First-principles data

Crystal & Case & Method & Remark & Result \\
\hline
AlN & O dopant on a N site, Cs-symmetric defect, net charge -1 & RPBE at r2SCAN's lattice & - & length of the shortest O–Al bond at the defect center 1.758 Å \\
TS(GeH$_{4}$ + SiH$_{2}$Cl$_{2}$ → GeH$_{3}$SiHCl$_{2}$ + H$_{2}$, gas-phase silylation) & singlet pathway & ωB97X-D3(BJ) & - & bond-breaking Ge···H distance 1.85 Å; Mayer bond index of the breaking Ge···H bond 0.27; bond-breaking H···Si distance 1.64 Å; Mayer bond index of the breaking H···Si bond 0.55; forming Ge–Si bond length 2.66 Å; Mayer bond order (MBO) of the Ge–Si bond being formed 0.53 \\
SiO$_{2}$/4H-SiC stack with (0001) and (000-1) interfaces & Si atom (bonded to 3 O at 1.64 to 1.66 Å and 1 Si at 2.49 Å; 1.3 Å from the defect's centre; 4.6 Å into the amorphous SiO2 from the interface at the C face (000-1) of 4H-SiC) at an O vacancy (charge 0; 4.3 Å into the amorphous SiO2 from the interface at the C face (000-1) of 4H-SiC) in a stack & r2SCAN ΔSCF on HSE06 geometries & atoms' shifts narrowly missed their lab check; one small model of the interface; the frozen core made Si's shifts 12% too large in test molecules & ΔE$_{B}$(Si 2p) relative to the same atom in the defect-free system -0.77 eV \\
amorphous ZrSiO4 & reaction Si-O + H2 → Si-H + H-O of one molecule with one Si-O bond, at one 1.59 Å bond picked for a low transition state, with the attacked Si bonded to 4 O, and the leaving O to 1 Si and 1 Zr at an angle of 126° to the bond & r2SCAN+rVV10 & a learned potential made the glass; other bonds change too; the attacked bond doesn't fully break & ZPE(products) − ZPE(free reactant molecule) − ZPE(empty glass) 0.26 eV \\